Simulation summary

PET-MAD-S 1.6 (machine-learned potential) gives an isolated sheet of ScIn₂Al₃S₃Te₆ (remark: doubtful: the cell and its end members may not have kept one structure) a ΔE_mix vs. isostructural 2D InAlSTe₂ and 2D ScAlSTe₂ of 8.404 meV per atom.